Computed values

1. N≡Ge3 in place of •Ge≡Ge3 near the (001) Ge/GeO₂ interface, 1.4 Å from interface 2 on the Ge side: HSE06 hybrid DFT (remark: one site in one model) total spin moment in charge state -2 0.00 μB, shortest bond distance from the N atom, to a neighbouring Ge, charge state -2 1.797 Å, Q(N) from IAO analysis, charge state -2 -0.90 e
2. N vacancy near the interface of a SiO₂ layer on the polar faces of Al₀.₂₅Ga₀.₇₅N, 0.7 Å into the Al0.25Ga0.75N from interface 2, the N face, (000-1), of Al0.25Ga0.75N against SiO2, at a site bonded to 1 Al + 2 Ga + 1 Si: HSE06 hybrid DFT (remark: one site in one model; the defect moves or rebonds away from this site) total spin moment in charge state +1 0.00 μB, shortest Si-Ga distance across the vacancy in charge state +1 3.03 Å
3. H at an interstitial site near the interface between (0001)-oriented 4H-SiC and its Al₂O₃ overlayer, interface 2, 4H-SiC(0001̄) (C face) against a-Al₂O₃, site 0.2 Å into the Al₂O₃, nearest neighbours 1 C for charge +1 and 1 C for charge -1: HSE06 hybrid DFT (remark: one site in one model) total spin moment in charge state -1 0.00 μB, shortest bond distance from the H atom, to a neighbouring C, charge state -1 1.101 Å, Q(H) from IAO analysis, charge state -1 0.18 e
4. free-standing 2H-MoTe₂ monolayer with an adsorbed Ge atom: HSE06 hybrid DFT (remark: the spin is unsure; may be a broken-symmetry spin state; such sites, shapes and spins missed their lab check) net spin polarization N_↑ − N_↓ in the -1 charge state 3 μB
5. vacant O site near the junction of SiO₂ with the (110) surface of Si, z = 2.4 Å into a-SiO₂ (z = 0 at interface 1), bonding neighbors: 2 Si: HSE06 hybrid DFT (remark: one site in one model) total spin moment in charge state 0 0.00 μB, d(Si–Si), shortest across the vacancy in the 0 charge state 2.43 Å
6. a Ga dangling bond (backed by three N) with Ge in place of the Ga near the interface of Si3N4 on the polar faces of Al0.25Ga0.75N, 0.6 Å into the Al0.25Ga0.75N from interface 1, the metal face, (0001), of Al0.25Ga0.75N against Si3N4: HSE06 hybrid DFT (remark: one site in one model) total spin moment in charge state 0 0.00 μB, shortest bond distance from the Ge atom, to a neighbouring N, charge state 0 2.018 Å, Q(Ge) from IAO analysis, charge state 0 0.61 e
7. N on O's site with added H near the interface of amorphous Al2O3 on amorphous InGaZnO4, 0.6 Å into the amorphous InGaZnO4 from interface 2: HSE06 hybrid DFT (remark: one site in one model; the passivant doesn't stay bonded at the defect) total spin moment in charge state +5 1 μB, Hirshfeld spin on the main spin-bearing atom, N, q = +5 0.59 μB
8. V_O with 2 added F near the a-La₂O₃/a-SiO₂ interface, a-La₂O₃ side of interface 1, d = 0.5 Å: HSE06 hybrid DFT (remark: one site in one model) total spin moment in charge state -1 1 μB, Hirshfeld spin on the main spin-bearing atom, Si, q = -1 0.56 μB
9. silicon vacancy near the interface of HfO₂/SiO₂ on the (001) surface of Si, 4-fold Si-coordinated site in Si, 7.2 Å away from interface 1, where the upper Si(001) face meets SiO₂: HSE06 hybrid DFT (remark: one site in one model; the defect moves or rebonds away from this site) total spin moment in charge state -1 1 μB, d(Si–Si), shortest across the vacancy in the -1 charge state 2.42 Å, Hirshfeld spin on the main spin-bearing atom, Si, q = -1 0.44 μB
10. an O vacancy with added 2 F near the interface of Al2O3 on In0.5Ga0.5As(110), 0.3 Å into the amorphous Al2O3 from interface 1, the upper (110) face of In0.5Ga0.5As against Al2O3: HSE06 hybrid DFT (remark: one site in one model) total spin moment in charge state 0 0.00 μB
11. interstitial O near the interface of amorphous HfO2 on amorphous In2O3, 0.0 Å into the amorphous HfO2 from interface 1, bonded to 1 Hf + 2 O at charge +2, bonded to 2 Hf + 1 In at charge -2: HSE06 hybrid DFT (remark: one site in one model) total spin moment in charge state +2 0.00 μB, minimum bond length at the O atom (O–O bond), charge state +2 1.389 Å, Q(O) from IAO analysis, charge state +2 0.01 e
12. arsenic vacancy (V_As) close to the interface of indium-terminated InAs(001) with Al₂O₃, 5.1 Å into the InAs from interface 1, the upper cation-terminated (001) face of InAs against Al₂O₃, site bonded to 4 In: HSE06 hybrid DFT (remark: one site in one model) total spin moment in charge state -1 0.00 μB, d(In–In), shortest across the vacancy in the -1 charge state 3.09 Å
13. F_S defect in freestanding single-layer 2H-WS₂ at −2% biaxial strain: HSE06 hybrid DFT (remark: such sites, shapes and spins missed their lab check) net spin polarization N_↑ − N_↓ in the +1 charge state 0.0 μB, shortest F–W bond length, charge state +1 2.18 Å, net atomic charge of F from Bader analysis, charge state +1 -0.73 e, net spin polarization N_↑ − N_↓ in the 0 charge state 1 μB, shortest F–W bond length, charge state 0 2.13 Å, net atomic charge of F from Bader analysis, charge state 0 -0.74 e
14. V_Ga near the SiO₂/GaN(11̄00) interface, 4.3 Å deep in GaN, measured from interface 2, 4-fold coordinated by N: HSE06 hybrid DFT (remark: one site in one model; the defect moves or rebonds away from this site) total spin moment in charge state +3 0.00 μB, d(N–N), shortest across the vacancy in the +3 charge state 1.11 Å
15. O on C's site with added H near the interface of nitrided SiO2 on the polar faces of 4H-SiC, 0.9 Å into the 4H-SiC from interface 1 (4H-SiC Si face (0001), SiO₂ nitrided): HSE06 hybrid DFT (remark: one site in one model) total spin moment in charge state +1 0.00 μB
16. interstitial O near the interface of amorphous ZrO2 on amorphous SiO2, 0.6 Å into the amorphous ZrO2 from interface 1, bonded to 2 O at charge +2, bonded to 2 Si + 1 Zr at charge -2: HSE06 hybrid DFT (remark: one site in one model; the defect moves or rebonds away from this site) total spin moment in charge state +1 1 μB, shortest bond distance from the O atom, to a neighbouring Si, charge state +1 1.616 Å, Q(O) from IAO analysis, charge state +1 -0.82 e, Hirshfeld spin on the main spin-bearing atom, O, q = +1 0.59 μB